Tricarbonyl(trimethylenemethane)ruthenium adsorbed on a full inhibitor layer of methanesulfonic acid (bound by MeSO3H + OH* → CH3SO3* + H2O; 3.4 per nm²) on amorphous SiO₂ with 4.1 OH/nm² (1.45 nm² cell, gas at 10 Pa) was studied in transition-state theory on optB88-vdW//r²SCAN+rVV10 (remark: not checked against measurements; one patch of a glass that a learned potential made; the slab has a lower form; with estimated vibrations), where its log10 of the equilibrium fractional coverage by the intact molecule, ignoring reactions (250 °C) equals -6.5.
Within rev-vdW-DF2//r²SCAN+rVV10, HfF₄ on 4H-SiC(0001) terminated by one OH group per surface Si atom (coverage 1.02 per nm², intact) (remark: not checked against measurements; an idealized termination) is found to have an adsorption energy (negative if bound) of -1.45 eV.
an Ir(132) slab [Fm3̄m, #225] (unreconstructed, vicinal to (111)) was studied in DFT-PBEsol (remark: not checked against measurements), where its surface energy equals 3.3 J/m2.
a single Ru adatom on Co(0001) with W in a quarter of its top layer was studied in RPBE (remark: functionals disagree on its spin; the added element's arrangement is assumed), where its distance to the nearest W atom (at its lowest site) equals 2.33 Å, its height above the clean surface's outermost atom (at its lowest site) equals 1.84 Å, its Bader charge (at its lowest site) equals -0.23 e and its magnitude of its Hirshfeld spin moment (at its lowest site) equals 0.83 μB.
tetragonal HfO₂ (P42/nmc) (clamped to the polar phase's (101) plane at +2% biaxial strain, in its own lowest orientation) was studied in DFT-r2SCAN (remark: the same calculation in r2SCAN+rVV10 missed its lab check; the tetragonal cell is distorted, and is tetragonal only on average), where its energy relative to the polar Pca21 film equals 55.3 meV per formula unit.
The initial uptake of PH3 with no inhibitor on bare Ge(100), with buckled dimers (p(2×2)) versus amorphous SiO2 with 4.1 OH per nm² (precursor at 10 Pa) was studied in transition-state theory on r²SCAN+rVV10 (no better than guessing on published processes) (remark: this method missed its lab check on sticking probabilities; first steps on ideal surfaces, not a film's selectivity; one patch of a glass that a learned potential made; the limits are for a further step that takes 1 s or no time; the slab has a lower form; this approach missed its lab check on selectivity; uptake on bare Ge may be too low), where its lower limit of log10 of the uptake rate on bare Ge over that on SiO2 (400 °C) equals 11.9, its lower limit of log10 of the uptake rate on bare Ge over that on SiO2 (500 °C) equals 8.8, its lower limit of log10 of the uptake rate on bare Ge over that on SiO2 (600 °C) equals 6.3, its upper limit of log10 of the uptake rate on bare Ge over that on SiO2 (400 °C) equals 21.2, its upper limit of log10 of the uptake rate on bare Ge over that on SiO2 (500 °C) equals 19.3 and its upper limit of log10 of the uptake rate on bare Ge over that on SiO2 (600 °C) equals 17.2.
wurtzite-structure AlN containing 16.7 at.% zinc and 16.7 at.% zirconium relative to total cations (stress-free, one quasi-random Al32Zn8Zr8N48 cell, single domain) was studied in DFT-PBEsol (remark: not checked against measurements), where its elastic constant C11 equals 296 GPa, its elastic constant C12 equals 140 GPa, its elastic constant C13 equals 122 GPa, its elastic constant C33 equals 242 GPa and its elastic constant C44 equals 85 GPa.
CH₃CH₂CH* dissociation into CH₃CH₂C* and H* on the Si-terminated C49-TiSi₂(021) surface (a < c < b) was studied in optB88-vdW//rev-vdW-DF2 (remark: the same calculation in rev-vdW-DF2 missed its lab check), where its activation barrier from the adsorbed reactant equals 0.72 eV.
wurtzite-structure GaN with 8.33% of its cation sites occupied by B ((0001) film at -1% biaxial strain, one quasi-random Ga44B4N48 cell, single domain) was studied in DFT (LDA) (remark: the same calculation in r2SCAN+rVV10 missed its lab check), where its piezoelectric constant d33,f of a clamped film (along its normal) equals 1.23 pm/V.
The reaction Hf(NMe2)4 → Hf(NMe2)3* + NMe2* (Hf(NMe2)4 = tetrakis(dimethylamido)hafnium) at a full inhibitor layer of bis(dimethylamino)dimethylsilane (bound by SiMe2(NMe2)2 → SiC6H17N2* + ½ H2; 2.0 per nm²) on clean Mo(110) surface (1.54 nm² cell) was studied in optB88-vdW//r²SCAN+rVV10 (remark: not checked against measurements; from a constrained structure, not a true saddle; the inhibitors move aside, over an unknown barrier), where its transition-state energy (relative to the separated reactants) equals 3.20 eV, its activation barrier (from the adsorbed state) equals 4.06 eV and its shift of the transition-state energy by the inhibitor (inhibited less uninhibited surface, each at its best site) equals 5.96 eV.
Within RPBE, a Si DB with three O nearest neighbours near the Si(001)/SiO₂ interface (model #2) (2.6 Å into the amorphous SiO2 from interface 1, total charge 0, reaction: Si-H + HCl → Si-Cl + H2) (remark: one path at one site in one model; not checked against measurements) is found to have a forward barrier of 2.12 eV, a reverse barrier of 2.23 eV and a reaction energy (final less initial state) of -0.11 eV.
Within r²SCAN+rVV10, monoclinic ZrO₂, space group P21/c (clamped to the polar phase's (011) plane at -1% biaxial strain, in its own lowest orientation) (remark: not checked against measurements) is found to have a shortest edge of the pseudocubic cell of 5.134 Å, a middle edge of the pseudocubic cell of 5.218 Å and a longest edge of the pseudocubic cell of 5.409 Å.
CH adsorbed on Al/Co-terminated CoAl(110) was studied in r²SCAN+rVV10//rev-vdW-DF2 (remark: the same calculation in rev-vdW-DF2 missed its lab check; the slab's lower magnetic state isn't used), where its formation energy (against CH4(g) and H2(g)) equals 0.90 eV.
BuSH adsorbed on bare Rh(111) (coverage 1.01 per nm², intact) was studied in vdW-DF2 (remark: the same calculation in r2SCAN+rVV10 missed its lab check; at best metastable, as a reacted form is lower in r2SCAN+rVV10), where its adsorption energy (negative if bound) equals -0.91 eV.
Within RPBE//PBE0-D3(BJ), the gas-phase reaction CH2CHCHCCCH2 → CH2CHCCCCH + H2 (remark: not checked against measurements) is found to have a reaction enthalpy at 298 K of 142.7 kJ/mol.
the F_O defect in melt-quenched amorphous InGaZnO₄ (quench rate: 270 K/ps) (at an O site originally bonded to Zn at 1.89 Å, Zn at 1.95 Å, Zn at 2.10 Å, In at 2.17 Å) was studied in HSE06 (relaxed in HSE06) (remark: a learned potential made the glass; not checked against measurements; one site in one model), where its reaction energy of filling the O vacancy (negative if favourable) (from ½F2, charge 0 when empty and +1 when filled, Fermi level at the conduction band minimum) equals -3.75 eV and its reaction energy of filling the O vacancy (negative if favourable) (from ½F2, charge +2 when empty and +1 when filled, Fermi level at the conduction band minimum) equals -4.46 eV.
oxygen vacancy in 1:3:2 amorphous In-Ga-Zn oxide (In:Ga:Zn cation ratio) (mean over samples) was studied in DD-PBE0 (remark: a learned potential made the glass; not checked against measurements), where its transition level below conduction band (+2/0, between each charge's most stable site) equals 0.56 eV.
Within DFT-r2SCAN, In-Ga-Zn-O in the amorphous phase, cation composition In:Ga:Zn = 1:3:6 (remark: a learned potential made the glass) is found to have a share of linked metal-oxygen polyhedra that share a corner of 87 %, a share of linked metal-oxygen polyhedra that share an edge of 13 % and a share of linked metal-oxygen polyhedra that share a face of 0 %.
an isolated system of one neutral antimony atom and one neutral cesium atom (lowest electronic state found, relative to the separate atoms) was studied in scalar-relativistic ωB97M-V (remark: not checked against measurements), where its interaction energy (0.8 Å apart) equals 793.5 eV, its interaction energy (0.9 Å apart) equals 508.7 eV, its interaction energy (1 Å apart) equals 329.2 eV, its interaction energy (1.1 Å apart) equals 218.8 eV, its interaction energy (1.2 Å apart) equals 149.5 eV and its interaction energy (1.3 Å apart) equals 104.2 eV.
an isolated system of one neutral cadmium atom and one neutral lutetium atom (lowest electronic state found, relative to the separate atoms) was studied in scalar-relativistic MP2 (remark: not checked against measurements), where its interaction energy (2.6 Å apart) equals 0.205 eV and its interaction energy (2.8 Å apart) equals -0.083 eV.
solid Al(NMe3)H3 (molecular crystal, space group R3m, 1 formula unit per primitive cell, hypothetical packing copied from the Ga analogue) was studied in rev-vdW-DF2 (remark: this method missed its lab check on differences between like compounds; melting and decomposition are ignored; this method overstates metal-organics' vapor pressures, on average over tenfold; the crystal has an imaginary mode; this functional's sublimation energies depend on the pseudopotentials), where its log10 of the vapor pressure in Pa (0 °C) equals -0.1, its log10 of the vapor pressure in Pa (25 °C) equals 1.0, its log10 of the vapor pressure in Pa (50 °C) equals 1.9, its log10 of the vapor pressure in Pa (100 °C) equals 3.3 and its sublimation temperature at a vapor pressure of 1 Torr equals 330 K.
The band of the bend of OH bonded to three In (the lower in wavenumber of 2 such; 3 modes per cell) at the reacting site before the step O-H* + HfCl4 → O-HfCl3* + HCl on bixbyite In₂O₃(111) hydroxylated to 3.4 bridging OH groups per nm² (1.8 nm² cell) was studied in rev-vdW-DF2 (remark: such values missed their lab check in r2SCAN+rVV10), where its harmonic wavenumber (intensity-weighted mean) equals 564 cm-1.
An Al atom (in C6H19AlN3; bonded to 3 N, and to O of the surface) of reacted Al(NMe2)3 (turned into C6H19AlN3 (with H from the slab, on Al and O)) on amorphous Al₂O₃ with 7.2 OH groups/nm² (coverage 0.90 per nm²) was studied in HSE06 ΔSCF on r²SCAN+rVV10 geometries (remark: its lab check passed, but had no case like this; one small patch, and a learned potential made the glass; the surface is metastable, as it has a lower form; other products may be lower), where its core-level Al 2p3/2 binding-energy shift (relative to the substrate's own line) equals 0.09 eV.
Within ωB97M-V/SMD//B3LYP-D4 with 12 explicit outer waters, the displacement of 2 H₂O from [Cu(H₂O)₆]²⁺(aq) by C₆H₄N₃⁻(aq) to form [Cu(C₆H₄N₃)(H₂O)₄]⁺(aq) (ligand, in any protonation state: benzotriazole) (remark: this method missed its lab check; the method's mean absolute error on like measurements is 1.8 log units) is found to have a log10 of the binding constant at 25 °C of 6.2 and a standard Gibbs energy of reaction at 25 °C of -35.5 kJ/mol.